{"compound": "interface between NiSi2 and ZnS(110)", "method": "r2SCAN with HSE06 band edges", "remark": "this method failed a lab check: a barrier's change between two contacts on one III–V crystal; this method failed a lab check: a barrier's change between two nitrides or other such compounds on Si or Ge", "electron injection barrier [eV]": 1.70, "hole injection barrier [eV]": 1.66}
{"compound": "cubic AgCl(100)/cubic CdTe(110) heterojunction", "method": "r2SCAN+rVV10 with HSE06 band edges", "valence-band edge of AgCl above that of CdTe [eV]": -0.858, "conduction-band edge of AgCl above that of CdTe [eV]": 0.210}
{"compound": "1L InSe on an Au(110) electrode", "method": "r2SCAN+rVV10", "work of adhesion W_adh for rigid separation [J m-2]": 0.660, "equilibrium interlayer distance deq [Å]": 2.47, "work function Φ of the contact [eV]": 5.00, "sheet-induced vacuum level shift [eV]": -0.587}
{"compound": "cubic Ge(111) with a hexagonal BN(0001) overlayer", "method": "r2SCAN+rVV10", "interface separation energy [J m-2]": 0.325, "smallest cross-interface atomic separation [Å]": 3.18, "interface dipole potential step ΔV [eV]": -0.558}